Calculations on the (110) surface of CrMn2Si (Fm-3m) (film 3.9 angstroms in thickness) with PBEsol+SOC (remark: doubtful) yield a net magnetization of 0.49 Bohr magnetons per atom.
With HISS+SOC, we obtain for Ba2PN3 (P-1) a computed band-gap energy of 3.42 eV.
Calculations on Bi3Te2S (P-3m1) with rVV10 yield an a of 4.416 angstrom and a cell length c of 23.68 angstrom. When it is measured, a = 4.316, c = 23.43 Å (sulphotsumoite).
Calculations on the (100) surface of HfCuGe2 (P4/nmm) (film 9.4 angstroms in thickness) with r2SCAN yield a DOS near EF (about ±0.2 eV) of 0.469 states/eV per atom.